At the MACE-MPA-0 (machine-learned potential) level, BaCaSe$_2$ in P6$_3$/mmc, No. 194 shows a formation enthalpy of -2.0 eV/atom.

At the DFT (r2SCAN) level, Zr$_5$C in R$\bar{3}$m, No. 166 shows a formation enthalpy of -0.3 eV/atom.

At the DFT (PBEsol) level, Y$_3$RhGa$_3$Si$_2$ in P$\bar{6}$2m, No. 189 shows a formation enthalpy of -0.9 eV/atom.

At the PET-OMat-S (machine-learned potential) level, WPtRu in P4/nmm, No. 129 shows a formation enthalpy of -0.1 eV/atom.

At the PET-OMat-S (machine-learned potential) level, Ba6Te2S3Se in C2 shows a formation enthalpy of -1.9 eV/atom.

According to PET-OMAD-S (machine-learned potential), Hf$_2$Ta$_3$Pt in R$\bar{3}$m, No. 166 has a formation enthalpy of -0.3 eV/atom.

At the DFT (r2SCAN) level, CaIn$_2$P$_2$ in R$\bar{3}$m, No. 166 shows a formation enthalpy of -0.8 eV/atom.

At the DFT-LDA level, GaScIn2N4 in Cm (remark: doubtful: it includes the strain energy of another functional's geometry) shows a formation enthalpy of -0.6 eV/atom.

According to mBEEF, SrIn$_5$ in P6/mmm, No. 191 has a formation enthalpy of -0.3 eV/atom.

At the WC level, AgCuGa$_2$O$_4$ in P$\bar{6}$m2, No. 187 shows a formation enthalpy of -1.3 eV/atom.

According to DFT-LDA, Mg$_2$YSbO$_6$ in R$\bar{3}$, No. 148 (remark: doubtful: it includes the strain energy of another functional's geometry) has a formation enthalpy of -2.9 eV/atom.

According to OFR2, In$_4$GaAs$_5$ in Imm2, No. 44 has a formation enthalpy of -0.3 eV/atom.

At the DFT (PBEsol) level, Ag$_2$HgGeTe$_4$ in I$\bar{4}$2m, No. 121 shows a formation enthalpy of -0.1 eV/atom.

At the DFT (PBEsol) level, Co$_2$PdSn$_4$ in R$\bar{3}$m, No. 166 shows a formation enthalpy of -0.2 eV/atom.

At the PET-MAD-S 1.6 (machine-learned potential) level, HfW2C2 in R-3m shows a formation enthalpy of -0.5 eV/atom.

According to DFT (r2SCAN), Y$_3$InS in Pm$\bar{3}$m, No. 221 has a formation enthalpy of -1.1 eV/atom.

At the DFT (PBEsol) level, NbMo in Imma shows a formation enthalpy of -0.1 eV/atom.

At the RPA@r²SCAN level, HfIrCuAl in F$\bar{4}$3m, No. 216 shows a formation enthalpy of -0.7 eV/atom.

According to DFT (r2SCAN), Pb4PBiO in I4mm has a formation enthalpy of -0.2 eV/atom.

At the rMS-RPBEl level, CsRbN3I in P4212 shows a formation enthalpy of -0.5 eV/atom.

At the DFT (r2SCAN) level, Rb$_2$Au$_2$Se$_3$S in Amm2, No. 38 shows a formation enthalpy of -0.7 eV/atom.

According to DFT (PBEsol), InAlO$_3$ in R3m, No. 160 has a formation enthalpy of -2.4 eV/atom.

According to DFT-LDA, Al$_2$PAsO$_8$ in Cmmm, No. 65 (remark: doubtful: it includes the strain energy of another functional's geometry) has a formation enthalpy of -2.5 eV/atom.

At the SCAN+rVV10 level, SrCd$_2$H$_6$ in P$\bar{3}$1m, No. 162 shows a formation enthalpy of 0.0 eV/atom.